DFT results

Calculations on Sc5Ag4Al (No. 123) with r²SCAN-L yield a density of states within about 0.2 eV of the Fermi energy of 0.735 states/eV per atom.
Calculations on the (100) facet of BaSr3Sb2O (No. 107) (film thickness 5.0 Å) with TASK yield an E_vac − E_VBM of 1.79 eV.
Calculations on SrAuZn2Ge (Fmm2) with rev-vdW-DF2+U yield a density of states within about 0.4 eV of the Fermi energy of 0.317 states/eV per atom.
With MACE-MPA-0 (machine-learned potential), we obtain for the neutral La self-interstitial (La_i) in La2Y3ScTe6 (No. 2) (pure-element reservoirs, 36-atom supercell) a formation energy E_f of 1.59 eV.